DFT results

| compound | method | remark | upper bound on log10(k$_∞$/cm³ molecule⁻¹ s⁻¹) at 100 °C | upper bound on log10(k$_∞$/cm³ molecule⁻¹ s⁻¹) at 200 °C | upper bound on log10(k$_∞$/cm³ molecule⁻¹ s⁻¹) at 300 °C | upper bound on log10(k$_∞$/cm³ molecule⁻¹ s⁻¹) at 400 °C |
|---|---|---|---|---|---|---|
| gas-phase Sb(N(CH$_3$)$_2$)3 + OH -> Sb(CH$_3$NCH$_2$)(N(CH$_3$)$_2$)2 + H$_2$O | collision theory for hard spheres 5 Å across | not checked against measurements; no saddle was found, and the real rate may be far lower | -9.3 | -9.2 | -9.2 | -9.1 |
| reaction of TaF$_5$ with CH$_3$SH to form Ta(CH$_3$S)F$_4$ and HF in the gas phase | collision-limit rate theory on PBE0-D3(BJ)//ωB97X-D3(BJ) | the same calculation in ωB97M-V missed its lab check on rates; no saddle was found, and the real rate may be far lower | -17.8 | -16.1 | -15.0 | -14.2 |